Calculated properties

reaction Al(CH3)2Cl* → Al(CH3)2* + Cl* on Al-terminated θ-CuAl2(001) precovered with 6.8 CH3 per nm², lateral cell area: 1.46 nm² by harmonic transition-state theory on RPBE//rev-vdW-DF2 (remark: the surface itself rearranges; the layer rearranges into a higher form than its reference, and a lower one may exist; the saddle is mainly another motion than the bond's breaking) => log10 of the reverse reaction rate per site in s⁻¹ at unit coverages and 300 °C 7.4, log10 γ (reaction probability per gas-phase collision with the surface, no blocking by the layer, 300 °C) -26.4
bare W(110), reaction MoCp2H2 → MoH(C5H5)2* + H* (MoCp2H2 = bis(cyclopentadienyl)dihydridomolybdenum) at a full inhibitor layer of (dimethylamino)trimethylsilane (bound by SiMe3(NMe2) → SiC5H14N* + ½ H2; 2.0 per nm²), less one molecule per cell,, 1.48 nm² cell, gas at 10 Pa by transition-state theory on optB88-vdW//r2SCAN+rVV10 (remark: not checked against measurements; assumes that the H is carried off; from a constrained structure, not a true saddle; with estimated vibrations) => base-10 logarithm of the per-site net rate in s⁻¹ at 150 °C, assuming no competing reactions 4.2, base-10 logarithm of the per-site net rate in s⁻¹ at 250 °C, assuming no competing reactions 4.2, base-10 logarithm of the per-site net rate in s⁻¹ at 350 °C, assuming no competing reactions 4.1
amorphous In-Zn oxide (In:Zn = 1:2), O atom (bonded to 3 In and 1 Zn; 3.79 Å from the defect) at an O vacancy (charge 0; the missing O was bonded to 3 In and 1 Zn; nearest metals In at 1.2 Å, Zn at 2.1 Å, In at 2.3 Å, In at 3.1 Å and In at 3.2 Å) by HSE06 on r2SCAN geometries (remark: such values missed their lab check; a learned potential made the glass; the structure isn't a minimum in HSE06) => NQCC C_Q for ¹⁷O 5.22 MHz
fluorinated monoclinic ZrO2(-111), with 18.0 F per nm², etch step *ZrF5 + HCl(g) → *ZrF5-Cl + H (on 1 O) (HCl splitting its H-Cl bond), 1.33 nm² slab model by RPBE//r2SCAN+rVV10 (remark: not checked against measurements; a surface atom is also pulled from its site; other bonds change too; the product isn't quite the equation's; the surface is metastable, as it has a lower form) => energy of the product state with respect to the non-interacting reactants 0.73 eV
amorphous 5:1:3 indium-gallium-zinc oxide, O atom (bonded to 3 In and 1 Zn at 2.03 to 2.34 Å), pristine, quenched model 4 by HSE06 on r2SCAN geometries (remark: such values missed their lab check; a learned potential made the glass; the sign means little, as η is near 1) => NQCC C_Q for ¹⁷O -1.52 MHz
Ir(CH$_{2}$CHCH$_{2}$)* + O* → Ir* + CH$_{2}$CH(CH$_{2}$)O* on Ir(111) by r2SCAN+rVV10//rev-vdW-DF2 (remark: this method puts whole depositions too far uphill) => reaction energy E$_{rxn}$, non-interacting separate adsorbates 1.02 eV
gas-phase dissociative electron attachment e⁻ + LaEtCl2 → LaCl2⁻ + C2H5 by PBE0-D3(BJ)//ωB97X-D3(BJ) (remark: not checked against measurements) => thermochemical threshold at 0 K 1.52 eV
MgNi2Sn (space group Fm-3m), (001) top surface, current along [110], single crystal with fully diffuse surfaces by r2SCAN + a Boltzmann size-effect model (remark: not checked against measurements; its bulk resistivity comes from a calculation that missed its lab check) => electrical resistivity at T = 295 K for a square cross-section interconnect line with 5 nm width 27.0 uOhm cm, electrical resistivity at T = 295 K for a square cross-section interconnect line with 10 nm width 18.0 uOhm cm, electrical resistivity at T = 295 K for a square cross-section interconnect line with 20 nm width 13.3 uOhm cm
the reaction PO* → O* + P* on Ni-terminated δ-Ni2Si(100) (axes b < a < c) by harmonic transition-state theory on r2SCAN+rVV10//rev-vdW-DF2 (remark: the same calculation in rev-vdW-DF2 missed its lab check on barriers) => log10(k$_{f}$/s⁻¹) at 200 °C 11.9, log10(k$_{f}$/s⁻¹) at 300 °C 12.0, log10(k$_{f}$/s⁻¹) at 400 °C 12.1
gas-phase reaction BiH2(NEt2) → BiH3 + EtN=CHMe by PBE0-D3(BJ) (remark: not checked against measurements) => 298 K reaction enthalpy 46.5 kJ mol⁻¹, ΔS(298 K, 1 bar) for the reaction 164 J/(mol K)
O2 adsorbed on Si-terminated ZrSi2(021) (axes c < a < b) by optB88-vdW//rev-vdW-DF2 (remark: the same calculation in rev-vdW-DF2 missed its lab check on binding energies; some starts fell apart, so it may be short-lived) => adsorption Gibbs free energy ΔG$_{ads}$(T, p) at T = 200 °C and p = 10 Pa, harmonic approximation -1.79 eV, adsorption Gibbs free energy ΔG$_{ads}$(T, p) at T = 300 °C and p = 10 Pa, harmonic approximation -1.54 eV, adsorption Gibbs free energy ΔG$_{ads}$(T, p) at T = 400 °C and p = 10 Pa, harmonic approximation -1.30 eV
reaction Mo((CH3)3CN)2(N(CH3)2)2* → Mo((CH3)3CN)(N(CH3)2)2* + (CH3)3CN* on Mo/N-terminated β-Mo2N(001) by optB88-vdW//rev-vdW-DF2 (remark: the same calculation in rev-vdW-DF2 missed its lab check; the program warned about an electronic state) => E$_{a}$ from the adsorbed reactant 1.19 eV, transition-state energy relative to the gas-phase reactant -4.39 eV
β-Si$_{3}$N$_{4}$(0001) (6.0 NH$_{2}$/nm², 6.0 NH/nm²), Cl atom (bonded to Ta; accepting an H bond from N; one of 4 alike) of intact adsorbed TaCl5, at a coverage of 0.67/nm² by r2SCAN ΔSCF on r2SCAN+rVV10 geometries (remark: not checked against measurements; a bond of the surface opens) => Cl 2p3/2 core-level shift relative to Cl bonded to Ta in gas-phase TaCl$_{5}$ (heavy-atom neighbor at 2.27 Å) -4.24 eV, initial-state part of the Cl 2p3/2 shift (relative to Cl bonded to Ta in gaseous TaCl5, 2.27 Å from its heavy neighbour) -3.22 eV, final-state (screening) part of the Cl 2p3/2 shift (relative to Cl bonded to Ta in gaseous TaCl5, 2.27 Å from its heavy neighbour) -1.02 eV
amorphous Al$_{2}$O$_{3}$ with 7.2 OH per 100 Å² of surface, reaction C3H7Cl2Si* + H2 → C3H8Cl2Si + H* at a full inhibitor layer of trichloro(propyl)silane (bound by Si(nPr)Cl3 + H* → SiC3H7Cl2* + HCl; 2.7 per nm²), slab cell with a surface area of 1.11 nm² by r2SCAN+rVV10 (remark: this method missed its lab check on layers' densities and losses; a higher saddle may lie on the way; one patch of a glass that a learned potential made; other bonds change too; the slab has a lower form) => energy barrier with respect to the adsorbed state 2.09 eV, transition-state energy referenced to the reactants at infinite separation 1.97 eV
TiO$_{2}$:Mg (rutile, 1 Mg_Ti + 1 V_O in 8 f.u.), lowest-energy configuration found, (110) film under 0% biaxial strain, space group Cm by r2SCAN+rVV10 (remark: not checked against measurements; for one orientation of the dopants) => strain energy relative to the unstrained cell 0.0 meV per formula unit, average in-plane stress σ$_{avg}$ (> 0 for tension) 0.0 GPa
gaseous [Al(vinyl)3]2 by PBE0-D3(BJ) => μ 0.09 D, ε$_{HOMO}$ -7.45 eV, computed E$_{gap}$ (HOMO-LUMO) 5.88 eV, zero-point vibrational energy 666.2 kJ mol⁻¹, standard absolute molar entropy, 298 K 623 J/(mol K), harmonic wavenumber of the strongest infrared band 536 1/cm